Simulation summary

Within optB88-vdW, orthorhombic CdAl2Se2Te2 (Ama2) (C2 atomic arrangement with 50% mixed pairs) is found to have a conduction-band effective mass of 0.21 m₀.

tetragonal HfSnS4 (P-4m2) was studied in DFT-PBE (remark: doubtful: it includes the strain energy of another functional's geometry), where its formation energy equals -0.80 eV per atom.